[r²SCAN+rVV10] t-ZrO2 (110) slab in vacuum (P42/nmc, 6 cation layers), Miller indices referred to a 3.6 × 3.6 × 5.2 Å cell, 1 NH3 adsorbed per 26 Å² surface cell on each side (remark: not checked against measurements; the bare film is only metastable; it may have no barrier to the lower form; sensitive to the arrangement of H; only metastable): ionisation potential shift relative to the clean slab (measured from the bulk valence band maximum, averaged over the two faces) = -1.39 eV